First-principles data

formula	case	method	remark	O 1s binding energy shift in the initial-state approximation, relative to the O mean in the pristine film [eV]	initial-state oxygen 1s core-electron binding energy minus that of the same atom without the defect [eV]
amorphous oxide of In and Ga in the atomic ratio 1:1	O atom (bonded to 3 Ga; 3.38 Å from the defect) at an O vacancy holding one H (charge +1; as H on metal; the missing O was bonded to 1 In and 2 Ga; nearest metals Ga at 1.9 Å, Ga at 1.9 Å, In at 2.4 Å, In at 3.4 Å and Ga at 3.5 Å)	r2SCAN	not checked against measurements; a learned potential made the glass; without the cell's charged background, about 0.2 eV higher per unit of positive charge; with the core hole its sign may differ	0.43	0.04
In$_2$O$_3$ in the amorphous state	O atom (bonded to 4 In; 3.86 Å from the defect) at interstitial H (charge -1; as a hydroxyl; nearest metals In at 2.6 Å, In at 2.7 Å, In at 2.7 Å, In at 2.9 Å and In at 2.9 Å)	r2SCAN	not checked against measurements; a learned potential made the glass; metals trap two of the electrons, and in HSE06 such forms are almost never as stable as charge +1; includes a lasting rearrangement of the glass; without the cell's charged background, about 0.2 eV higher per unit of positive charge; with the core hole its sign may differ	-0.35	-0.10
amorphous InGaZnO4 (cooled at 3 K/ps)	O atom (bonded to 2 Ga and 1 Zn; 3.85 Å from the defect) at interstitial H (charge -1; as a hydroxyl; nearest metals Ga at 2.4 Å, Zn at 2.4 Å, In at 2.5 Å, In at 2.8 Å and Ga at 3.3 Å)	r2SCAN	not checked against measurements; a learned potential made the glass; it may ionize in a larger cell; metals trap two of the electrons, and in HSE06 such forms are almost never as stable as charge +1; includes a lasting rearrangement of the glass; without the cell's charged background, about 0.2 eV higher per unit of positive charge; with the core hole its sign may differ	-0.03	-0.07
amorphous oxide of Ga and Zn in the atomic ratio 2:1	O atom (neighbours Ga at 1.81 Å (which has 4 O), Ga at 1.87 Å (4 O), Ga at 1.95 Å (5 O); 3.78 Å from the defect) at an O vacancy holding one H (charge -1; as H on metal; the missing O was bonded to 2 Ga and 1 Zn; nearest metals Zn at 1.8 Å, Ga at 1.8 Å, Ga at 2.4 Å, Ga at 3.0 Å and Ga at 3.2 Å)	r2SCAN	not checked against measurements; a learned potential made the glass; it may ionize in a larger cell; metals trap two of the electrons; without the cell's charged background, about 0.2 eV higher per unit of positive charge; with the core hole its sign may differ	0.20	-1.00